First-principles data

tin mercury selenide (SnHg3Se4) [I-42m, No. 121], (1 0 0) surface, film 6.3 angstroms in thickness
functional: HSE06 hybrid DFT
remark: doubtful: it includes the strain energy of another functional's geometry
surface energy: 0.15 J/m²

ordered LiMg0.5Zn0.5N(11-20) surface [R3m, No. 160], film 5.2 angstroms in thickness
functional: GGA-PBEsol
electron affinity: 3.02 eV

yttrium gold aluminum germanide (Y3AuAl3Ge2) [P-62m, No. 189]
functional: BEEF-vdW
remark: doubtful: it includes the strain energy of another functional's geometry
formation energy: -0.69 eV per atom

intermetallic RbMgBi [P4/nmm, No. 129], neutral bismuth vacancy (V_Bi), 24-atom simulation cell
functional: r2SCAN meta-GGA
mean outward shift of the defect site's first shell of neighbours: -0.086 Å
largest shift of a host atom: 0.093 Å

magnesium hafnium arsenide (MgHfAs2) [R3m, No. 160], (11-20) surface, film 7.6 angstroms in thickness
functional: HSE06 hybrid DFT
calculated smallest direct gap: 0.582 eV

lithium strontium bismuth antimonide (Li4Sr4Bi3Sb) [I4mm, No. 107]
functional: HSE12
calculated band gap: 1.38 eV

Cr4ZnC2P [P-6m2], (11-20) surface, 5.7 Å film
functional: HISS
remark: doubtful
work function: 4.57 eV

zinc cobalt aluminum silicide (ZnCo5Al3Si6) [P31m, No. 157], far configuration
functional: DFT-LDA
density of states within about 0.4 eV of the Fermi level: 0.234 states/eV per atom

Zr2TiS3Se3 [Cm, No. 8], 2D sheet, 2 monolayers
functional: rVV10
ionization potential: 5.80 eV

D022 vanadium trialuminide, ruthenium dopant on an aluminum site (Ru_Al) (site 2 of 2), 1 of 27 replaced
functional: r²SCAN+SOC
remark: doubtful: it includes the strain energy of another functional's geometry
substitution energy: 0.74 eV

CaMnP2O7 [P-1]
functional: r2SCAN meta-GGA
largest spin moment on one atom: 4.590 μB

intermetallic Y2CuAl3 [P3m1, No. 156]
functional: HSE06 hybrid DFT
density of states within about 0.2 eV of the Fermi level: 0.304 states/eV per atom

AgSnSiAs3 [P1, No. 1]
functional: DFT-LDA
volume: 24.0 Å³ per atom

AgBC4N4 [P-43m], Pt substituting for B, 1 in 4
functional: HSE06 hybrid DFT
calculated widest gap near the Fermi level: 4.491 eV
calculated gap between filled and empty levels: 0.000 eV
net spin moment of the cell: 1 μB
largest spin moment on one atom: 0.150 μB

yttrium palladium arsenide (YPdAs) [Pnma, No. 62]
functional: SevenNet-l3i5 (machine-learned potential)
bulk modulus: 106 GPa

intermetallic ScCo4Au [F-43m, No. 216], neutral cobalt-on-scandium antisite defect (Co_Sc), 24-atom simulation cell
functional: r2SCAN meta-GGA
density of states within about 0.4 eV of the Fermi level: 0.818 states/eV per atom
spin polarisation near the Fermi level: -63.81 %
net spin moment of the cell: 28.59 μB
largest spin moment on one atom: 2.078 μB